r2SCAN meta-GGA predicts that wurtzite Zn0.67Mg0.33O with Al on 8.33% of the cation sites and compensating vacancies on 4.17% of the cation sites (stress-free, one quasi-random Zn26Mg16Al4O48 cell) (remark: the same calculation in HSE06 missed its lab check) has a computed band-gap energy (counting any defect levels) of 1.69 eV. r2SCAN+rVV10 gives Ga0.75Sc0.25N in the NaCl (B1) structure containing 8.33% boron on the metal sites (fully relaxed Ga32Sc12B4N48 supercell, one special quasi-random structure) a Bader charge of Ga (average) of 1.68 e, a Bader charge of Sc (average) of 1.93 e, a Bader charge of B (average) of 2.26 e and a Bader charge of N (average) of -1.79 e.